Computed values

crystal	space group	system	functional	remark	result
single Al interstitial in amorphous sp² BN	-	charge state +3, E$_{F}$ at midgap, averaged over the lowest-energy site of each cell	DD-PBE0 on r2SCAN geometries	not checked against measurements; the glass is a bond-switching model; the glass settled further in some cells	solution energy relative to an isolated Al atom -3.41 eV
TiSi2	Fddd	interstitial F, most stable site without zero-point energy, F next to 1 Si and 2 Ti, host Si displaced off the lattice sites	DFT (r2SCAN)	-	Bader charge on F -0.94 e; Bader atomic volume of fluorine 8.8 Å³